First-principles data

Task: estimate the HSE06 with spin–orbit coupling result for free holes in Sr₂Al₆O₁₁ (Pnnm, no. 58) (remark: The holes are so heavy that they may hop rather than move in bands, which the calculation assumes).
Answer: Seebeck coefficient at 300 K (doping 1e+18 per cm³) 697 μV/K, Seebeck coefficient at 300 K (doping 1e+19 per cm³) 498 μV/K, Seebeck coefficient at 300 K (doping 1e+20 per cm³) 298 μV/K and Seebeck coefficient at 300 K (doping 1e+21 per cm³) 76 μV/K

Task: estimate the r2SCAN result for an oxygen divacancy (V_O–V_O) in theta-Al₂O₃ (remark: v_O–v_O(+4) is lower with its parts further apart; v_O–v_O(+4) may not be converged).
Answer: transition level above valence band (+4/+2) 1.56 eV

Task: estimate the r2SCAN with HSE06 band edges result for Sn on Bi's site in Bi25GaO39 (P1) (site 1a at 0.25 0.07 0.58).
Answer: zero phonon line (electron capture at charge 0) 2.14 eV, relaxation energy (electron capture at charge 0) 0.76 eV, mean phonon energy (electron capture at charge 0) 51 meV, lower bound on the Huang Rhys factor (electron capture at charge 0) 14.9, classical barrier to nonradiative capture (electron capture at charge 0) 0.63 eV and emission peak if radiative (electron capture at charge 0) 1.38 eV

Q: What does r2SCAN with spin–orbit coupling give for Y₄CoGa₃ (Pmm2, no. 25)?
A: The magnetic anisotropy constant is 0.19 MJ/m³ and the magnetic anisotropy energy is 0.22 meV per magnetic atom.

Q: What does r2SCAN with spin–orbit coupling give for MgMnAu₂ (P4/mmm, no. 123)?
A: The orbital moments (spins along c, Mn) is -0.013 μB.

Task: estimate the r2SCAN result for Zr₂FeRu (P4/mmm, no. 123).
Answer: mean spins by Hirshfeld partitioning (Fe) 1.29 μB

Q: What does r2SCAN give for an ErH₂/GaN(0001) Schottky junction?
A: The interface energy is 0.90 J/m².

Task: estimate the HSE06 with spin–orbit coupling result for electrons in the conduction band of Cs₂MgFe(CN)₆ (Fm3̄m, no. 225).
Answer: Seebeck coefficient at 900 K (doping 1e+18 per cm³) -803 μV/K, Seebeck coefficient at 900 K (doping 1e+19 per cm³) -604 μV/K, Seebeck coefficient at 900 K (doping 1e+20 per cm³) -407 μV/K and Seebeck coefficient at 900 K (doping 1e+21 per cm³) -217 μV/K

Task: estimate the r2SCAN result for CaPt2Ga (R-3m).
Answer: field gradient Vzz (Pt) -19.4 ×10²¹ V/m² and field gradient's asymmetry (Pt) 0.55

Q: What does HSE06 give for Fe on Hf's site in amorphous HfO2 (remark: this method failed its lab check; a learned potential made the glass; often metastable)?
A: The standard deviation over sites of the transition level above valence band (-2/-3) is 0.36 eV.

Task: estimate the r2SCAN+rVV10 result for recoil-free γ-ray resonance absorption by gold-197 in Tl₂CuAuCl₆ (I4/mmm, no. 139).
Answer: quadrupole splitting (Au) -0.20 mm/s, field gradient Vzz (Au) -1.92 ×10²¹ V/m² and field gradient's asymmetry (Au) 0.00

Q: What does r2SCAN with HSE06 band edges give for Fe on Hf's site in HfZrO4 (Cmmm) (in the growth that favours it most)?
A: The formation energy with Fermi level at valence band top (charge +2) is 0.53 eV, the formation energy with Fermi level at valence band top (charge +1) is 0.40 eV, the formation energy with Fermi level at valence band top (charge 0) is 1.59 eV, the formation energy with Fermi level at valence band top (charge -1) is 2.93 eV, the formation energy with Fermi level at valence band top (charge -2) is 6.43 eV and the formation energy with Fermi level at valence band top (charge -3) is 11.61 eV.